Computed values

bare GaN(10-10) surface, surface N atom (bonded to 4 Ga; 0.1 Å below the adsorbate-free surface's top heavy atom) beside reacted NF3 (split into N2 (with N from the slab, on Ga) and 3 × F (on Ga)), adsorbate coverage of 1.01 per nm²
functional: r2SCAN+rVV10
remark: other products may be lower
shortest N–Ga bond: 1.88 Å
longest N-Ga bond distance: 2.17 Å